DFT results

Compound; Symmetry; Functional; Result
O4RbScTi; I4mm, tetragonal; PBEsol; hole mass (harmonic mean over directions) 3.697 m_e
AsHMg2; P4/mmm, tetragonal; PET-OMAD-S (machine-learned potential); volume 16.0 Å³/atom